elementary step OCHC(C)CHO* + * → CCCHO* + HCO* on Ir(100) | harmonic transition-state theory on RPBE//rev-vdW-DF2 | lg(k_fwd/s⁻¹) at 200 °C: 0.0 | lg(k_fwd/s⁻¹) at 300 °C: 2.2 | lg(k_fwd/s⁻¹) at 400 °C: 3.7 | log10 of the backward rate constant in site⁻¹ s⁻¹ at 300 °C and unit coverages: 4.3
reaction Al(CH3CH(CH2)CH3)3Cl* + Ni(tmeda)Cl* → Ni(CH3CH(CH2)CH3)(tmeda)Cl* + Al(CH3CH(CH2)CH3)2Cl* on Al-terminated NiAl(100), tmeda: tetramethylethylenediamine | harmonic transition-state theory on rev-vdW-DF2 (remark: this method missed its lab check on barriers; close to its periodic image, so may depend on the cell's size; only an estimate, as no saddle converged) | log10(kf/s⁻¹) at 200 °C, per site at unit coverages: -16.7 | log10(kf/s⁻¹) at 300 °C, per site at unit coverages: -11.5 | log10(kf/s⁻¹) at 400 °C, per site at unit coverages: -7.9 | log10 of the backward rate constant in site⁻¹ s⁻¹ at 300 °C and unit coverages: 6.3
decomposition of surface-bound ZnI2 to surface-bound ZnI and iodine adatom on Mo(110) | harmonic transition-state theory on r2SCAN+rVV10//rev-vdW-DF2 (remark: the same calculation in rev-vdW-DF2 missed its lab check on barriers; a bond is so stretched that an adsorbate may be little more than its pieces) | lg(k_fwd/s⁻¹) at 200 °C: 11.8 | lg(k_fwd/s⁻¹) at 300 °C: 11.8 | lg(k_fwd/s⁻¹) at 400 °C: 11.9 | log10 of the backward rate constant in site⁻¹ s⁻¹ at 300 °C and unit coverages: 8.3
surface reaction *HF → *F + *H on the Ru(0001) surface already carrying 11.8 fluorine atoms per nm², simulation cell of 1.02 nm² in the surface plane | harmonic transition-state theory on r2SCAN+rVV10//rev-vdW-DF2 (remark: the same calculation in rev-vdW-DF2 missed its lab check on clean surfaces' barriers; an adsorbed state may be short-lived) | lg(k_fwd/s⁻¹) at 200 °C: -5.1 | lg(k_fwd/s⁻¹) at 300 °C: -1.8 | lg(k_fwd/s⁻¹) at 400 °C: 0.5
dissociation of adsorbed N2H4 into 2 adsorbed NH2 on Rh(211) at a Cp precoverage of 1.7 nm⁻², simulation cell of 1.78 nm² in the surface plane | harmonic transition-state theory on r2SCAN+rVV10//rev-vdW-DF2 (remark: the same calculation in rev-vdW-DF2 missed its lab check on clean surfaces' barriers; the search may have missed a lower arrangement of the layer; the slab's lower magnetic state isn't used) | lg(k_fwd/s⁻¹) at 200 °C: 9.6 | lg(k_fwd/s⁻¹) at 300 °C: 10.3 | lg(k_fwd/s⁻¹) at 400 °C: 10.8 | log10 of the backward rate constant in site⁻¹ s⁻¹ at 300 °C and unit coverages: -11.5
the reaction SiICH3* → SiCH3* + I* on Si-terminated C49-TiSi2(021) (axes a < c < b) | harmonic transition-state theory on r2SCAN+rVV10//rev-vdW-DF2 (remark: the same calculation in rev-vdW-DF2 missed its lab check on barriers; only an estimate, as no saddle converged) | lg(k_fwd/s⁻¹) at 200 °C: 10.2 | lg(k_fwd/s⁻¹) at 300 °C: 10.7 | lg(k_fwd/s⁻¹) at 400 °C: 11.0 | log10 of the backward rate constant in site⁻¹ s⁻¹ at 300 °C and unit coverages: 3.2
decomposition CH2CCHNCH* → CH2CCHN* + CH* on θ-CuAl2(101) with Al/Cu termination | harmonic transition-state theory on r2SCAN+rVV10//rev-vdW-DF2 (remark: the same calculation in rev-vdW-DF2 missed its lab check on barriers; the surface itself rearranges) | lg(k_fwd/s⁻¹) at 200 °C: 0.6 | lg(k_fwd/s⁻¹) at 300 °C: 2.9 | lg(k_fwd/s⁻¹) at 400 °C: 4.4 | log10 of the backward rate constant in site⁻¹ s⁻¹ at 300 °C and unit coverages: -0.1
CHCHCHCHCH* formation from adsorbed cyclopentadienyl on Pt(111) | harmonic transition-state theory on RPBE//rev-vdW-DF2 | lg(k_fwd/s⁻¹) at 200 °C: -2.5 | lg(k_fwd/s⁻¹) at 300 °C: 0.3 | lg(k_fwd/s⁻¹) at 400 °C: 2.2 | base-10 logarithm of the reverse reaction rate constant in s⁻¹ at 300 °C: 3.9
surface reaction MoO2Cl2_ad → MoO2Cl_ad + Cl_ad on Si-terminated MoSi2(112) (tetragonal phase) in the presence of 7.3 coadsorbed H per nm², simulation cell of 1.24 nm² in the surface plane | harmonic transition-state theory on rev-vdW-DF2 (remark: this method missed its lab check on clean surfaces' barriers; the surface itself rearranges; the layer rearranges into a higher form than its reference, and a lower one may exist; an adsorbed state may be short-lived; it may split as it lands; may be too fast, as any rise to the separated fragments isn't counted) | lg(k_fwd/s⁻¹) at 200 °C: 10.4 | lg(k_fwd/s⁻¹) at 300 °C: 10.8 | lg(k_fwd/s⁻¹) at 400 °C: 11.1
step Co(CH3NC(CH3)NCH2)L* → CoL* + CH3NC(CH3)NCH2* (L = N,N'-dimethylacetamidinate) on Co/Si-terminated CoSi2(110), Me-amd: N,N'-dimethylacetamidinate | harmonic transition-state theory on optB88-vdW//rev-vdW-DF2 (remark: the same calculation in rev-vdW-DF2 missed its lab check on barriers) | lg(k_fwd/s⁻¹) at 200 °C: 10.3 | lg(k_fwd/s⁻¹) at 300 °C: 11.1 | lg(k_fwd/s⁻¹) at 400 °C: 11.7 | log10 of the backward rate constant in site⁻¹ s⁻¹ at 300 °C and unit coverages: -9.4